Calculated properties

We ran PBE0-D3(BJ)//ωB97X-D3(BJ) on the gas-phase ligand exchange CoCp2 + AlH3 → CoHCp + AlH2Cp (remark: not checked against measurements; one step's saddle wasn't found in DFT) and found that its transition-state enthalpy at 298 K (relative to the separated reactants, doublet path, step 1 of 2) is 18.5 kJ/mol.
When the gas-phase silylation Ir(acac)(CO)2 + SiH4 → Ir(SiH3)(CO)2 + Hacac (Hacac: acetylacetone (enol), acac: acetylacetonate) is calculated with PW6B95-D3(BJ)//ωB97X-D3(BJ) (remark: not checked against measurements), the ΔHTS (298 K, singlet, step 2 of 2, vs. separated reactants) is 115.2 kJ/mol.
When the gas-phase reaction Ru(C2H5)Cp(CO)2 + B(OH)(OSiH3)2 → Ru(OB(OSiH3)2)Cp(CO)2 + C2H6 (second reactant: a molecular model of boron's hydroxyl; surface modeled: silica) is calculated with ωB97M-V//ωB97X-D3(BJ) (remark: not checked against measurements), the ΔHTS (298 K, singlet, step 1 of 2, vs. separated reactants) is 133.3 kJ/mol.
When Ti(CH3)Cl3 + SiH2 → Ti(SiH2Cl)(CH3)Cl2 (insertion, gas phase) is calculated with CCSD(T)//ωB97X-D3(BJ) (remark: the same calculation in ωB97M-V missed its lab check on activation energies; its basis overbinds saddles with such heavy atoms, so the barrier is probably too low), the ΔHTS (298 K, singlet, step 2 of 2, vs. separated reactants) is -121.1 kJ/mol.
We ran PW6B95-D3(BJ)//ωB97X-D3(BJ) on the gas-phase oxidative addition Rh(EtCp) + SiH2Cl2 → Rh(SiH2Cl)(EtCp)Cl (remark: the same calculation in ωB97M-V missed its lab check on activation energies) and found that its ΔHTS (298 K, singlet, step 2 of 2, vs. separated reactants) is -134.3 kJ/mol.
When the formation of Co(SiH3)2(CO)2(NO) from Co(CO)2(NO) and Si2H6 by gas-phase oxidative addition is calculated with PBE0-D3(BJ)//ωB97X-D3(BJ) (remark: the same calculation in ωB97M-V missed its lab check on activation energies; spin-contaminated), the ΔHTS (298 K, singlet, step 1 of 2, vs. separated reactants) is -13.2 kJ/mol.
We ran PBE0-D3(BJ)//ωB97X-D3(BJ) on the gas-phase ligand exchange Pt(CH3)2(cod) + Si2H6 → PtH(CH3)(cod) + CH3SiH2SiH3 (cod: 1,5-cyclooctadiene) (remark: not checked against measurements; part of the path wasn't followed, so the barrier may be higher) and found that its ΔHTS (298 K, singlet, step 1 of 2, vs. separated reactants) is 46.0 kJ/mol.
When the gas-phase ligand exchange Ir(EtCp)(cod) + Al(CH3)3 → Ir(CH3)(cod) + Al(EtCp)(CH3)2 (cod: 1,5-cyclooctadiene) is calculated with PW6B95-D3(BJ)//ωB97X-D3(BJ) (remark: not checked against measurements), the ΔHTS (298 K, singlet, step 1 of 2, vs. separated reactants) is 88.1 kJ/mol.
When the gas-phase protolysis Ru(dmpd)2 + HCl → Ru(dmpd)Cl + Hdmpd (Hdmpd: 2,4-dimethyl-1,3-pentadiene, dmpd: 2,4-dimethylpentadienyl) is calculated with r2SCAN-D4//ωB97X-D3(BJ) (remark: the same calculation in ωB97M-V missed its lab check on activation energies), the ΔHTS (298 K, singlet, step 1 of 2, vs. separated reactants) is 15.5 kJ/mol.
We ran ωB97M-V//ωB97X-D3(BJ) on the gas-phase ligand exchange Pt(acac)2 + Si2H6 → PtH(acac) + CH3C(O)CHC(CH3)OSiH2SiH3 (acac: acetylacetonate) (remark: not checked against measurements) and found that its ΔHTS (298 K, singlet, step 1 of 2, vs. separated reactants) is 93.2 kJ/mol.
We ran PW6B95-D3(BJ)//ωB97X-D3(BJ) on the gas-phase ligand exchange TiCpCl3 + AlH3 → TiHCpCl2 + AlH2Cl (remark: not checked against measurements) and found that its ΔHTS (298 K, singlet, step 2 of 2, vs. separated reactants) is -79.4 kJ/mol.
When the gas-phase reaction Al(CH3)3 + Si(OH)3(Si(OH)3) → Al(Si(OH)3)(CH3)2 + Si(OH)3(CH3) (second reactant: a molecular model of an oxygen vacancy, which is an Si-Si bond; surface modeled: silica) is calculated with PW6B95-D3(BJ)//ωB97X-D3(BJ) (remark: not checked against measurements; another of the model's groups binds in the highest saddle, which may lie too low), the ΔHTS (298 K, singlet, step 2 of 2, vs. separated reactants) is 49.0 kJ/mol.
When the gas-phase reaction SiCl(CH3)3 + Si(NH2)(OSiH3)3 → Si(CH3)3(NH2) + SiCl(OSiH3)3 (second reactant: a molecular model of an amino group on oxide; surface modeled: silicon oxynitride) is calculated with r2SCAN-D4//ωB97X-D3(BJ) (remark: not checked against measurements), the ΔHTS (298 K, singlet, step 1 of 2, vs. separated reactants) is 78.3 kJ/mol.
We ran PW6B95-D3(BJ)//ωB97X-D3(BJ) on the gas-phase abstraction PtF6 + CH3 → PtF5 + CH3F (remark: the same calculation in ωB97M-V missed its lab check on activation energies; spin-contaminated; part of the path wasn't followed, so the barrier may be higher; strong spin-orbit coupling is left out) and found that its transition-state enthalpy at 298 K (relative to the separated reactants, doublet path) is -42.1 kJ/mol.
When the formation of IrH2Cl3 from IrCl3 and H2 by gas-phase oxidative addition is calculated with r2SCAN-D4//ωB97X-D3(BJ) (remark: the same calculation in ωB97M-V missed its lab check on activation energies; DFT didn't confirm the whole path; strong spin-orbit coupling is left out), the ΔHTS (298 K, singlet, step 2 of 2, vs. separated reactants) is -33.9 kJ/mol.
When the gas-phase silylation Ir(acac)(cod) + SiH4 → Ir(SiH3)(cod) + Hacac (Hacac: acetylacetone (enol), acac: acetylacetonate, cod: 1,5-cyclooctadiene) is calculated with PBE0-D3(BJ)//ωB97X-D3(BJ) (remark: not checked against measurements), the ΔHTS (298 K, singlet, step 2 of 2, vs. separated reactants) is 58.9 kJ/mol.